Simulation summary

At the PET-MAD-S 1.6 (machine-learned potential) level, BeZnTe2 in Pmn21 shows a shear modulus (Hill average) of 30.92 GPa, a Young's modulus (Hill average) of 76.91 GPa, a Poisson's ratio (Hill average) of 0.244, a longitudinal speed of sound in a polycrystal of 4.123 km/s, a transverse speed of sound in a polycrystal of 2.400 km/s and an elastic Debye temperature of 269.4 K.
At the r²SCAN level, In3PAs2 in Pm shows a shear modulus (Hill average) of 30.62 GPa, a Young's modulus (Hill average) of 78.75 GPa, a Poisson's ratio (Hill average) of 0.286, a Vickers hardness (empirical estimate) of 4.624 GPa, a longitudinal speed of sound in a polycrystal of 4.398 km/s and a transverse speed of sound in a polycrystal of 2.408 km/s.
According to PBEsol, half-Heusler TiIrAs has a shear modulus (Hill average) of 66.44 GPa, a Young's modulus (Hill average) of 178.2 GPa, an elastic constant C11 of 251.6 GPa, an elastic constant C12 of 154.0 GPa, an elastic constant C44 of 81.72 GPa and a Poisson's ratio (Hill average) of 0.341.
According to MACE-MPA-0 (machine-learned potential), Ru2CoNi2Al5 in P4mm has a shear modulus (Hill average) of 100.9 GPa, a Young's modulus (Hill average) of 254.2 GPa, an elastic constant C11 of 293.5 GPa, an elastic constant C12 of 130.1 GPa, an elastic constant C13 of 110.1 GPa and an elastic constant C33 of 300.6 GPa.
According to MACE-MPA-0 (machine-learned potential), BaIrRhP2 in I-4m2 has a shear modulus (Hill average) of 41.74 GPa, a Young's modulus (Hill average) of 104.9 GPa, an elastic constant C11 of 170.0 GPa, an elastic constant C12 of 61.91 GPa, an elastic constant C13 of 38.80 GPa and an elastic constant C33 of 80.63 GPa.
According to PET-MAD-S 1.6 (machine-learned potential), K4Bi3SbS4Se4 in Cm has a shear modulus (Hill average) of 18.12 GPa, a Young's modulus (Hill average) of 44.03 GPa, a highest zone-centre vibration of the computed cell of 264.0 cm⁻¹, a Poisson's ratio (Hill average) of 0.215, a longitudinal speed of sound in a polycrystal of 3.232 km/s and a transverse speed of sound in a polycrystal of 1.948 km/s.
At the PET-MAD-S 1.6 (machine-learned potential) level, Cu6V2S4TeSe3 in Cm shows a shear modulus (Hill average) of 23.66 GPa, a Young's modulus (Hill average) of 59.93 GPa, a highest zone-centre vibration of the computed cell of 431.2 cm⁻¹, an energy of mixing from Cu3VS2Te2 and Cu3VS2Se2 in the Cmm2 structure of -0.130 meV/atom, a Poisson's ratio (Hill average) of 0.267 and a longitudinal speed of sound in a polycrystal of 3.947 km/s.
Experiment gives MgAl2O4 (Fd-3m) a shear modulus of 108.2 GPa (300 K, isotropic average from single-crystal moduli), a transverse speed of sound of 5.5 km/s (300 K, isotropic average from single-crystal moduli) and a Debye temperature of 860 K. Experiment gives MgAl2O4 (spinel, Fd-3m) a Young's modulus of 240 GPa (ceramic, sintered, about 5% porosity), a Poisson's ratio of 0.26 (ceramic, Raytran spinel) and a longitudinal speed of sound of 9.712 km/s. According to PBEsol, calcium titanate-type magnesium aluminum oxide has a shear modulus (Hill average) of 126.6 GPa, a Young's modulus (Hill average) of 315.9 GPa, a Poisson's ratio (Hill average) of 0.247, a longitudinal speed of sound in a polycrystal of 9.786 km/s, a transverse speed of sound in a polycrystal of 5.670 km/s and an elastic Debye temperature of 915.6 K.